Compound & Symmetry & Case & expt. & Theory & Remark & Result \\
\hline
Ba2Ca3Bi2O2 & P-4m2, no. 115 & - & - & LDA & - & formation energy from the elements -1.90 eV atom⁻¹ \\
SbSO & I4/mmm & - & - & HISS & - & lowest optical phonon frequency at Γ (imaginary shown as negative) -141.4 1/cm \\
Ca2HfZrSbP3 & Pm, no. 6 & - & - & LAK & doubtful: it includes the strain energy of another functional's geometry & E_mix (ref. Ca2HfZrSb4 and Ca2HfZrP4, both P2/m) 54.64 meV atom⁻¹ \\
CsRbK2Au2Sb2 & Pm, no. 6 & - & - & LDA & doubtful: it includes the strain energy of another functional's geometry & E_mix (ref. RbKAuSb and CsKAuSb, both Ama2) 0.760 meV atom⁻¹ \\
ordered AlP0.4As0.6 & I-4m2, no. 119 & P = 1.5 GPa & - & GFN1-xTB (tight binding) & - & volume per atom 21.1 A^3/atom \\
ZnHgSi2O6 & R3, no. 146 & - & - & SevenNet-l3i5+D3(BJ) (machine-learned potential) & - & lowest optical phonon frequency at Γ (imaginary shown as negative) 93.00 1/cm \\
NaCl2F & P4/mmm, no. 123 & - & - & PBEsol & doubtful: the cell is unstable against strain in DFT & single-crystal elastic constant C11 58.68 GPa; single-crystal elastic constant C12 3.23 GPa; single-crystal elastic constant C13 7.51 GPa; single-crystal elastic constant C33 92.61 GPa; single-crystal elastic constant C44 -5.14 GPa \\
Mg2Zn4SeTe5 & P3m1, no. 156 & - & - & PBEsol & - & single-crystal elastic constant C13 28.74 GPa; single-crystal elastic constant C33 86.06 GPa; single-crystal elastic constant C44 13.37 GPa; VRH Poisson's ratio 0.328; longitudinal sound velocity vl (polycrystalline) 3.739 km s⁻¹; polycrystalline transverse sound velocity 1.891 km s⁻¹ \\
zinc-blende SiGe & F-43m & +0.75% uniaxial strain along [110] & - & r2SCAN & - & lowest optical phonon frequency at Γ (imaginary shown as negative) 411.3 1/cm \\
SrCaAl4O8 & Pm, no. 6 & - & - & r2SCAN & - & volume per atom 10.7 A^3/atom \\
RuNi2Ge3 & P4/mmm, no. 123 & - & - & r2SCAN & - & volume per atom 13.0 A^3/atom \\
Hf3PtAl3Si2 & P-62m, no. 189 & - & - & MACE-MPA-0 (machine-learned potential) & - & shear modulus (VRH average) 68.25 GPa; modulus of elasticity (Hill average) 178.6 GPa; single-crystal elastic constant C11 219.0 GPa; single-crystal elastic constant C12 118.2 GPa; single-crystal elastic constant C13 123.4 GPa; single-crystal elastic constant C33 234.6 GPa \\
ThOsH6 & R-3m & +3% biaxial strain in the (10-10) plane & - & r2SCAN & - & static dielectric constant κ 64.9 \\
CaNiC & P42/mmc & - & - & PBEsol & - & compression modulus 103 GPa \\
VRhCo4 & F-43m & - & - & PBEsol & doubtful & D(E) averaged from about 0.2 eV below to about 0.2 eV above EF 1.560 states/eV per atom; near-EF spin polarization -58.94 %; shear modulus (VRH average) 95.86 GPa; modulus of elasticity (Hill average) 252.2 GPa; single-crystal elastic constant C11 350.1 GPa; single-crystal elastic constant C12 166.7 GPa \\
MgZnSeS & Cc, no. 9 & - & - & r2SCAN & - & highest phonon frequency at q = 0 for the cell used in the calculation 345.4 1/cm; E_mix (ref. MgZnSe2 and MgZnS2, both I-42d) 4.395 meV atom⁻¹ \\
AuPd2Zn & P4/mmm, no. 123 & - & - & PBEsol & - & longitudinal sound velocity vl (polycrystalline) 4.142 km s⁻¹ \\
HfCo2B2 & I4/mmm, no. 139 & - & - & RPA@r²SCAN & - & formation energy from the elements -0.59 eV atom⁻¹ \\
GaAl2Sb3 & P3m1, no. 156 & P = 4 GPa & - & r2SCAN & without LO-TO splitting & maximum zone-center phonon frequency (no LO-TO splitting) 353 1/cm \\
Ti4GaSn & C2/m & - & - & r²SCAN-L & - & D(E) averaged from about 0.2 eV below to about 0.2 eV above EF 0.643 states/eV per atom \\
Zr3NbN4 & Pm-3m, no. 221 & - & - & r2SCAN & - & D(E) averaged from about 0.4 eV below to about 0.4 eV above EF 0.405 states/eV per atom; highest phonon frequency at q = 0 for the cell used in the calculation 510.6 1/cm \\
LiScSTe & P3m1, no. 156 & lattice parameters set to LiLuSTe values & - & HSE06 & - & lowest optical phonon frequency at Γ (imaginary shown as negative) 109.2 1/cm \\
Ga2AlAs3 & P63mc & - & - & B3PW91 & - & calculated electronic band gap 1.96 eV \\
Sr2IrCu & R3m, no. 160 & - & - & MACE-MPA-0 (machine-learned potential) & - & formation energy from the elements -0.19 eV atom⁻¹ \\
CuTa2Sb3 & P-4m2, no. 115 & lattice parameters set to CuZr2Sb3 values & - & WC & - & D(E) averaged from about 0.2 eV below to about 0.2 eV above EF 0.615 states/eV per atom \\
LaTe2 & P21/c, no. 14 & - & - & r2SCAN & without LO-TO splitting & maximum zone-center phonon frequency (no LO-TO splitting) 150 1/cm \\
InGa4P2As3 & R3m, no. 160 & - & - & PET-OMAD-S (machine-learned potential) & - & single-crystal elastic constant C44 30.31 GPa; VRH Poisson's ratio 0.273; empirical-model Hv 5.335 GPa; longitudinal sound velocity vl (polycrystalline) 4.766 km s⁻¹; polycrystalline transverse sound velocity 2.665 km s⁻¹; Debye temperature derived from elastic moduli 311.9 K \\
α-B & R-3m, no. 166 & - & B (amorphous): smallest direct gap 2.08 eV (298 K, onset of direct absorption, tentative assignment, 0.37 um film, optical absorption) & PBEsol & - & calculated lowest direct bandgap 1.671 eV \\
SnHfO3 & R3m, no. 160 & (0001) biaxial strain, ε = -1.5% & - & r2SCAN & - & calculated lowest direct bandgap 3.205 eV \\
Ag2InScSe3S & P1, no. 1 & - & - & HSE06 & - & calculated lowest direct bandgap 2.335 eV \\
Ge9C & R3m & +0.8% uniaxial strain along [0001] & - & PBEsol & - & D(E) averaged from about 0.2 eV below to about 0.2 eV above EF 0.084 states/eV per atom; E_strained − E_unstrained 0.665 meV atom⁻¹; uniaxial stress (tension positive) 1.269 GPa \\
CdHg2Zn2S5 & R3m & - & - & PBEsol & - & compression modulus 65 GPa \\